DFT results

When a surface N atom (bonded to H and Si, and to Hf of the adsorbate; 0.1 Å above the adsorbate-free surface's top heavy atom; one of 2 alike) beside the adsorbed product of the step N-H* + N-Hf(NEtMe)3* → (N)2Hf(NEtMe)2* + HNEtMe (earlier: Hf(NEtMe)4 binds at N-H and loses NEtMe as HNEtMe) on (0001)-oriented β-Si₃N₄ with surface concentrations of 6.0 × 10¹⁴ NH₂/cm² and 6.0 × 10¹⁴ NH/cm² (adsorption density 0.67 nm⁻²) is calculated with r²SCAN on r²SCAN+rVV10 geometries (remark: the product may have lower forms), the ground-state Bader charge of N is -1.78 e and the q_Bader(N) with the core hole (hole charge included) is -1.46 e.